the CuSn4(101) surface (P4/nbm, tetragonal) (8.6 Å film) was studied in DFT-r2SCAN, where its surface energy equals 0.38 J/m2.
the ordered In0.5Ga1.5NAs(11-20) surface (R3m, rhombohedral) (5.4 Å film) was studied in DFT (LDA) (remark: doubtful: it includes the strain energy of another functional's geometry), where its surface energy equals 0.49 J/m2.
the Ni2Si(010) surface (Pmmn, orthorhombic) (7.5 Å film) was studied in HSEsol (remark: doubtful: it includes the strain energy of another functional's geometry), where its surface energy equals 2.34 J/m2.
the Li3AcBi2(11-20) surface (P-3m1, trigonal) (9.5 Å film) was studied in DFT-HSE06, where its surface energy equals 0.64 J/m2.
the MgAgBi(110) surface (F-43m, cubic) (11.7 Å film) was studied in r2SCAN+SOC (remark: doubtful: it includes the strain energy of another functional's geometry), where its surface energy equals 0.54 J/m2.
The (010) surface of Ba2CaUO6 (P21/c) (9.1 Å film) was studied in DFT-PBEsol, where its surface energy equals 1.09 J/m2.
the Pd2Si(100) surface (P4/nmm, tetragonal) (3.7 Å film) was studied in DFT-r2SCAN, where its surface energy equals 1.29 J/m2.
Within DFT-PBEsol, the InCrO2(11-20) surface (R-3m, rhombohedral) (9.0 Å film) is found to have a surface energy of 1.42 J/m2.